Calculated properties

At the HSE06 (partly with r2SCAN force constants) + T-matrix and Boltzmann transport level, K on Si's site in beta-Si3N4 (space group P63/m) (charge -3, K relaxed off the site, like an interstitial beside a vacancy, no free-carrier scattering, averaged over directions) (remark: the same calculation in r2SCAN missed its lab check on dopants that give free carriers; the defect's scattering is probably a little low; rough, as it's largely extrapolated to long waves; this method makes the pure crystal's conductivity far too high; rough, as a distortion around the defect is nearly unstable) shows a lattice thermal conductivity at room temperature for a defect concentration of 1 × 10²¹ cm⁻³ of 28.1 W/(m·K).
At the CCSD(T)//ωB97X-D3(BJ) level, Si(CH3)4 + CH3OH → Si(CH3)3(OCH3) + CH4 (gas-phase protonolysis) shows a heat of reaction ΔH at 298 K of -109.5 kJ/mol.
According to HSE, Pd on Zr's site in monoclinic ZrO2 (space group P21/c) (charge +2, spin 1, about C1 symmetry, nucleus: O with 1 Pd at 2.10 Å and 3 Zr at 2.20 to 2.53 Å, 3.13 Å from the atom with the most spin) (remark: a lower, rearranged state exists) has a p-orbital spin population in the atom's PAW sphere of 0.049 electrons.
At the HSE06-D3(BJ)//r2SCAN+rVV10 with a CCSD(T) cluster correction level, the reaction O-H* + Ge2H6 → O-GeH3* + GeH4 (first ligand exchange; GeH3 = germyl) on α-cristobalite SiO2(101) at a hydroxyl coverage of 4.9 nm⁻² (one OH per silanol Si) (1.63 nm² cell) (remark: not checked against measurements) shows a ΔE_ads of the pre-reaction complex (negative when bound) of -0.42 eV, a reaction energy from separated reactants to separated products of -0.13 eV, an E(adsorbed products before desorption) − E(separated reactants) of -0.39 eV and an E_des of the gas-phase product of 0.27 eV.